crystal  space group  system  method  remark  surface energy σ [J m-2]
YLa4Se5(001)  I4/m, tetragonal  film 11.9 angstroms in thickness  r2SCAN meta-GGA  -  0.54
NiIr2(001)  I4/mmm, tetragonal  film 10.8 angstroms in thickness  r2SCAN meta-GGA  -  3.21
BaRu2O6  Pbam  (010) surface, 10.1 Å film  HSE06 hybrid DFT  doubtful: it includes the strain energy of another functional's geometry  0.94
Pd3AgZn  C2/m  (001) surface, 21.1 Å film  DFT (PBEsol)  -  1.60
Ag2Te3  Immm  (010) surface, 8.7 Å film  PET-OMAD-S (machine-learned potential)  -  0.41
Mg2Hf2Ti  I4/mmm  (110) surface, 8.5 Å film  HSE06 hybrid DFT  doubtful: it includes the strain energy of another functional's geometry  1.51
ZnYMgCa(110)  F-43m, cubic  film 5.2 angstroms in thickness  HSE06 hybrid DFT  doubtful: it includes the strain energy of another functional's geometry  0.68
Mg2Pd3Zn4  C2/m  (010) surface, 3.9 Å film  DFT (PBEsol)  -  1.18
V3SiC(001)  Pnma, orthorhombic  film 11.1 angstroms in thickness  r2SCAN meta-GGA  -  2.86
UBN  Cmcm  (100) surface, 3.5 Å film  PBEsol+SOC  doubtful: it includes the strain energy of another functional's geometry  2.72
Pt2Mo(100)  Immm, orthorhombic  film 9.6 angstroms in thickness  PET-MAD-S 1.6 (machine-learned potential)  -  2.64
CuCsAs(010)  C2/m, monoclinic  film 6.2 angstroms in thickness  vdW-DF-cx  doubtful: it includes the strain energy of another functional's geometry  0.55